Calculated properties

1. rhombohedral Ti4C3O (R-3m), (01-18)-oriented surface: RPBE (remark: on (01−18), next to C and Ti) RPBE energy barrier for N2 dissociation from the molecularly adsorbed state 2.09 eV, dissociative adsorption barrier of gas-phase N2 (RPBE) 1.89 eV, RPBE dissociative adsorption energy of N2 (adjacent fragments) -0.07 eV, DFT-RPBE transition state energy for dissociative chemisorption of N2 1.887 eV